Within GFN1-xTB (tight binding), rhombohedral Ge3Si in R3m, No. 160 (ε_biax = +2.4% in the (11-20) plane) is found to have a volume of 24.5 Å^3/atom. Within PBE, trigonal MgSe3Zn2 in P3m1, No. 156 is found to have a ρ of 4.400 g/cc, an average distance from each atom to its closest neighbor of 2.497 Å, an a of 4.111 Å, a unit cell dimension c of 10.11 Å and a mean distance d_avg of the 4 nearest atoms from the Se site of 2.521 Å.